Computed values

interstitial C near the interface of SiO2 on the polar faces of 4H-SiC, 6.1 Å into the 4H-SiC from interface 2, the C face, (000-1), of 4H-SiC against SiO2, bonded to 1 C + 2 Si at charge +2, bonded to 4 Si at charge -2 by TASK (remark: one site in one model; a lower state of another sort isn't counted; the defect moves or rebonds away from this site; the same calculation in HSE06 missed its lab check) -> thermodynamic charge-state transition energy (0/-1) measured from the valence band top of 4H-SiC 2.38 eV, thermodynamic charge-state transition energy (-1/-2) measured from the valence band top of 4H-SiC 2.31 eV
O vacancy close to the interface between Al2O3 and 4H-SiC(0001), 5.3 Å into the amorphous Al2O3 from interface 2, the C face, (000-1), of 4H-SiC against Al2O3, at a site bonded to 3 Al by hybrid DFT (HSE06) (remark: one site in one model; not converged with the cell's size; a lower structure may be missing; this method missed its lab check) -> thermodynamic charge-state transition energy (+2/0) measured from the valence band top of 4H-SiC 2.20 eV, E_CBM − ε(+2/0) in 4H-SiC 0.94 eV, E(+2/0) − EV, with EV of amorphous Al2O3 4.16 eV, E_CBM(a-Al2O3) − ε(+2/0) 1.28 eV